[r²SCAN] amorphous multicomponent oxide with In, Ga and Zn cations in a mole ratio of 3:2:1, Ga atom (bonded to 4 O; 3.80 Å from the defect) at an O vacancy (charge 0; the missing O was bonded to 1 In, 1 Ga and 1 Zn; nearest metals Zn at 1.6 Å, Ga at 1.6 Å, In at 2.2 Å, Ga at 3.2 Å and Ga at 3.7 Å) (remark: such values missed their lab check; a learned potential made the glass): ⁷¹Ga C_Q = -17.3 MHz, asymmetry parameter of the nuclear quadrupole interaction = 0.32
[HSE06 on r²SCAN geometries] amorphous multicomponent oxide with In, Ga and Zn cations in a mole ratio of 1:2:1, Ga atom (bonded to 5 O; 2.56 Å from the defect) at an O vacancy (charge 0; the missing O was bonded to 1 In and 3 Ga; nearest metals Ga at 1.4 Å, In at 2.0 Å, Ga at 2.3 Å, Ga at 2.6 Å and Ga at 3.5 Å) (remark: such values missed their lab check; a learned potential made the glass): ⁷¹Ga C_Q = 14.8 MHz
[HSE06 on r²SCAN geometries] amorphous Ga-Zn oxide (Ga:Zn = 5:1), Ga atom (with a share of the trapped electrons; neighbours O at 1.87, 1.89 and 1.91 Å; nearest metal Ga at 2.42 Å; 1.61 Å from the defect) at an O vacancy holding one H (charge -1; as H on metal; the missing O was bonded to 2 Ga and 1 Zn; nearest metals Ga at 1.6 Å, Ga at 1.6 Å, Zn at 2.3 Å, Ga at 2.9 Å and Ga at 3.1 Å) (remark: such values missed their lab check; a learned potential made the glass; metals trap two of the electrons): ⁷¹Ga C_Q = -23.7 MHz, asymmetry parameter of the nuclear quadrupole interaction = 0.48
[r²SCAN] amorphous multicomponent oxide with In, Ga and Zn cations in a mole ratio of 3:1:1, Ga atom (bonded to 4 O; 2.95 Å from the defect) at an O vacancy with one H 2.2 Å away (charge -1; as H on metal; the missing O was bonded to 2 In and 1 Zn; the metals nearest to the vacant site are In at 1.6 Å, Zn at 1.7 Å, In at 2.4 Å, Ga at 3.3 Å and In at 3.5 Å) (remark: such values missed their lab check; a learned potential made the glass; it may ionize in a larger cell; metals trap two of the electrons, and in HSE06 such forms are almost never as stable as charge +1): ⁷¹Ga C_Q = 25.4 MHz, asymmetry parameter of the nuclear quadrupole interaction = 0.22